{"compound": "Hf1 Se2 Sn1 Te2", "space_group": "Pm, #6", "system": "two-dimensional structure, 2 layers", "method": "LDA", "remark": "doubtful", "density of states within about 0.2 eV of the Fermi energy [states/eV per atom]": 0.243}
{"compound": "Co1 Ni4(0 0 1) surface", "space_group": "C2/m, #12", "system": "15.7 Å film", "method": "GGA-PBEsol", "density of states within about 0.2 eV of the Fermi energy [states/eV per atom]": 1.444, "spin polarisation of the electronic states near the Fermi level [%]": -76.67, "largest atomic spin magnetic moment [Bohr magnetons]": 1.699}
{"compound": "Hf1 Se2 Ta1 Te2", "space_group": "Pm, #6", "method": "PBE+D3(BJ)", "density of states within about 0.2 eV of the Fermi energy [states/eV per atom]": 0.455}
{"compound": "Ti1 W1(0 0 1) surface", "space_group": "P2_1/m, #11", "system": "10.3 Å film", "method": "r²SCAN", "density of states within about 0.2 eV of the Fermi energy [states/eV per atom]": 1.300}
{"compound": "CrB-type CaSi", "space_group": "Cmcm", "method": "GGA-PBEsol", "density of states within about 0.2 eV of the Fermi energy [states/eV per atom]": 0.463, "average band velocity magnitude at EF [10⁵ m/s]": 3.732}
{"compound": "Ge1 Sb2 Se4(11-20) surface", "space_group": "R-3m, #166", "system": "5.8 Å film", "method": "vdW-DF-C09", "remark": "doubtful", "density of states within about 0.2 eV of the Fermi energy [states/eV per atom]": 0.467}
{"compound": "Pt1 Se2 Te2 Zr1", "space_group": "Pm, #6", "system": "two-dimensional structure, 2 layers", "method": "GGA-PBE", "density of states within about 0.2 eV of the Fermi energy [states/eV per atom]": 0.161}
{"compound": "Ir3 V1(1 0 0) surface", "space_group": "I4/mmm, #139", "system": "5.7 Å film", "method": "r²SCAN", "density of states within about 0.2 eV of the Fermi energy [states/eV per atom]": 1.240}
{"compound": "TiSi2-type titanium digermanide", "method": "GGA-PBEsol", "density of states within about 0.2 eV of the Fermi energy [states/eV per atom]": 0.358}
{"compound": "Al1 Au2", "system": "slab model of the (110) surface, about 9 Å thick, with Zn for the outermost Al", "method": "LDA", "remark": "doubtful", "density of states within about 0.2 eV of the Fermi energy [states/eV per atom]": 0.304}
{"compound": "Fe2 In1 Sb1(1 0 0) surface", "space_group": "P2_1, #4", "system": "5.0 Å film", "method": "GGA-PBE", "density of states within about 0.2 eV of the Fermi energy [states/eV per atom]": 0.877, "spin polarisation of the electronic states near the Fermi level [%]": -61.25, "largest atomic spin magnetic moment [Bohr magnetons]": 2.426}
{"compound": "Ta", "space_group": "Im-3m", "system": "(001) surface, 4.9 Å film", "method": "r²SCAN", "density of states within about 0.2 eV of the Fermi energy [states/eV per atom]": 0.709}